Within LDA, Ga₆Fe₆Nd [#71] (compare: mixture) (remark: 4f levels left out) is found to have a DFT-LDA bandgap Eg of 0.00 eV.
PbZr₂C MAX phase (compare: elements) was studied in LDA, where its DFT-LDA bandgap Eg equals 0.00 eV.